Simulation summary

[HSE06 on r2SCAN geometries] amorphous InGaZnO4, O atom (bonded to 3 In; 3.59 Å from the defect) at an O vacancy holding one H (charge -1; as H on metal; the missing O was bonded to 2 Ga and 1 Zn; nearest metals Ga at 1.9 Å, Zn at 2.1 Å, Ga at 2.7 Å, Ga at 3.1 Å and Zn at 3.4 Å) (remark: such values missed their lab check; a learned potential made the glass; it may ionize in a larger cell; metals trap two of the electrons, and in HSE06 such forms are almost never as stable as charge +1): ¹⁷O C_Q = 5.01 MHz